Calculated properties

Pa(101) [I4/mmm] deposited on SrCaSi(001) [Pnma] was studied in r²SCAN+rVV10 (remark: this method failed a lab check: work of separation), where its work of separation per unit area equals 1.53 J/m2.
Within r²SCAN+rVV10 with HSE06 band edges, F-43m GaSb(110) on Ibam SiS2(010) is found to have a valence band offset ΔE_v (positive if lower in SiS2) of 2.43 eV and a conduction band offset ΔE_c (positive if lower in SiS2) of -0.837 eV.
Within r²SCAN+rVV10 with HSE06 band edges, Ac(110) [Fm-3m]/SrZrO3(100) [Pm-3m], lattice match 4 (remark: this method failed a lab check: a barrier's change between two metals on one substrate) is found to have an electron Schottky barrier of 0.427 eV and a hole Schottky barrier of 4.42 eV.
Within r²SCAN+rVV10 with HSE06 band edges, the TlErS2(0001) [R-3m]/La2SiO5(100) [P21/c] heterojunction (remark: 4f levels left out) is found to have a valence band offset ΔE_v (positive if lower in La2SiO5) of 2.87 eV and a conduction band offset ΔE_c (positive if lower in La2SiO5) of -1.55 eV.
a PbBi2Te4/GeSe van der Waals heterostructure was studied in HSE06 with r²SCAN's spin-orbit shift (remark: unreliable, as it has next to no gap), where its calculated band gap of GeSe equals 1.82 eV.
Within r²SCAN+rVV10, P4/mmm NbIr(110) on Pnma Bi2S3(100) is found to have a minimum interfacial distance of 2.32 angstrom and an interface dipole potential of 0.0280 eV.
Within r²SCAN+rVV10, Pnma CaTiO3(010) on I41/amd TiO2(101), fit 3 is found to have a work of separation per unit area of 1.21 J/m2, a minimum interfacial distance of 1.75 angstrom and an interface dipole potential of -2.06 eV.
Within r²SCAN+rVV10, P63/mmc MnSb(10-10) on Fm-3m NaBr(100), fit 2 is found to have a minimum interfacial distance of 3.55 angstrom and an interface dipole potential of 0.258 eV.
Within r²SCAN+rVV10, Zn(10-10)/ML WSe2 is found to have a vacuum level (VL) shift due to the added sheet of -0.0263 eV.
the AgInO2(01-12) [R-3m]/Si(110) [Fd-3m] heterojunction was studied in r²SCAN+rVV10 with HSE06 band edges, where its valence band offset ΔE_v (positive if lower in Si) equals -1.25 eV and its conduction band offset ΔE_c (positive if lower in Si) equals -0.748 eV.
Within r²SCAN+rVV10, In2SbP (space group I-42d, #122) is found to have a volume of 29.7 Å^3/atom.
the CeO2(111) [Fm-3m]/Gd3BiO3(20-1) [C2/m] heterojunction was studied in r²SCAN+rVV10 with HSE06 band edges (remark: 4f levels left out), where its valence band offset ΔE_v (positive if lower in Gd3BiO3) equals -3.30 eV and its conduction band offset ΔE_c (positive if lower in Gd3BiO3) equals -0.444 eV.
Within r²SCAN+rVV10, BaSiO3(001) [P212121] deposited on RuAs2(010) [Pnnm] is found to have a work of separation per unit area of 0.522 J/m2, a minimum interfacial distance of 2.89 angstrom and an interface dipole potential of -1.33 eV.
Within r²SCAN+rVV10, Au(100) [Fm-3m] deposited on PbZrO3(001) [Pbam] (remark: this method failed a lab check: work of separation) is found to have a work of separation per unit area of 1.12 J/m2.
the V3Si/Si(111) interface was studied in r²SCAN with HSE06 band edges (remark: this method failed a lab check: a barrier's change on adding atoms), where its electron Schottky barrier equals 0.454 eV and its hole Schottky barrier equals 0.665 eV.
the InP(110) [F-43m]/CdGeAs2(110) [I-42d] heterojunction was studied in r²SCAN+rVV10 with HSE06 band edges, where its valence band offset ΔE_v (positive if lower in CdGeAs2) equals -0.480 eV and its conduction band offset ΔE_c (positive if lower in CdGeAs2) equals 0.448 eV.
the C49-TiSi2/CdSe(0001) interface was studied in r2SCAN meta-GGA, where its specific interface energy γ_i equals -0.00634 J/m2.
P63/mmc YSF(0001) on P63/mmc InSe(0001) was studied in r²SCAN+rVV10, where its work of separation per unit area equals 0.347 J/m2, its minimum interfacial distance equals 3.15 angstrom and its interface dipole potential equals 0.735 eV.
MoO2(010) [P21/c]/ZrO2(111) [Fm-3m] was studied in r²SCAN+rVV10 with HSE06 band edges (remark: this method failed a lab check: a barrier's change between two metals on one substrate), where its electron Schottky barrier equals 2.19 eV and its hole Schottky barrier equals 2.81 eV.
the TlInSe2(211) [I4/mcm]/BaB2Se6(001) [Cmce] heterojunction was studied in r²SCAN+rVV10 with HSE06 band edges, where its valence band offset ΔE_v (positive if lower in BaB2Se6) equals 1.40 eV and its conduction band offset ΔE_c (positive if lower in BaB2Se6) equals -0.240 eV.
Within r²SCAN+rVV10, Au(110) [Fm-3m] deposited on ZnSe2(110) [Pa-3], lattice match 4 (remark: this method failed a lab check: work of separation) is found to have a work of separation per unit area of 1.17 J/m2.
Within r²SCAN+rVV10, Cmcm YSi(010) on Fm-3m Cu(100), fit 3 is found to have a work of separation per unit area of 2.20 J/m2, a minimum interfacial distance of 2.56 angstrom and a contact potential difference Φ(YSi) − Φ(Cu) of -2.13 eV.
Within r²SCAN+rVV10, Ir(111) on K-ended KMgF3(001) (cubic perovskite structure) (remark: this method failed a lab check: a work of adhesion's change between two substrates) is found to have an interface separation energy of 0.370 J/m2, a min(W_sep, 2γ_metal) of 0.369 J/m2 and a Young–Dupré contact angle of 151 deg.
a BiOCl/MoSe2 van der Waals heterostructure was studied in r²SCAN+rVV10, where its E_b equals 13.8 meV Å⁻², its d_interlayer equals 3.41 angstrom and its interface dipole energy equals -0.0403 eV.